Computed values

formula	space group	case	method	remark	density of states within about 0.4 eV of the Fermi level [states/eV per atom]
MgYSc2Cu4	R-3m	neutral B interstitial, 32-atom cell	r2SCAN	doubtful	0.590
Nb2PtPd9	P4/mmm	neutral Pd vacancy (site 3 of 4), 24-atom cell	rev-vdW-DF2	-	0.557
Au5Ag2Zn5	C2/m	Co substituting for Au (next to 4 Ag, 2 Au and 6 Zn), 1 in 15	PBEsol	doubtful	0.335
L12 PdCu3	Pm-3m	Mo substituting for Pd, 25% Mo	TM	-	0.629